Calculated properties

compound & space group & method & mean Bader basin volume (Cd) [Å³] & mean Bader basin volume (V) [Å³] & mean Bader basin volume (O) [Å³] \\
\hline
CdV3O7 & Pnma, orthorhombic & r2SCAN+U & 14.4 & 8.0 & 14.6 \\